{"formula": "Si(100)-(2×1), with one NH2 and one H on each dimer, and every NH2 on the same side of the row", "case": "reaction N-H* + Hf(NEtMe)4 → N-Hf(NEtMe)3* + HNEtMe (first ligand exchange), 1.18 nm² cell", "xc": "r2SCAN+rVV10", "zero-point correction to the adsorption energy before reaction [eV]": 0.03, "zero-point correction to the reaction energy (from the separated reactants to the separated products) [eV]": 0.02}
{"formula": "α-cristobalite SiO2(101) at a hydroxyl coverage of 4.9 nm⁻² (one OH per silanol Si)", "case": "reaction O-Zr(C5H5)(NMe2)2* + H → O-Zr(C5H5)(NMe2)(NMeCH2)* + H2 (hydrogen abstraction by a radical; following O-H* + ZrCp(NMe2)3 → O-Zr(C5H5)(NMe2)2* + HNMe2; the grafted Zr is bonded to one O of the surface), 1.63 nm² supercell", "xc": "r2SCAN+rVV10", "remark": "no other adsorption site was searched", "zero-point correction to the adsorption energy before reaction [eV]": 0.01}